First-principles data

the gas-phase dissociative electron attachment e⁻ + Ru(EtCp)(dmpd) → Ru(dmpd) + EtCp⁻, dmpd: 2,4-dimethylpentadienyl by PBE0-D3(BJ)//ωB97X-D3(BJ) (remark: not checked against measurements) => thermochemical threshold energy at 0 K 3.65 eV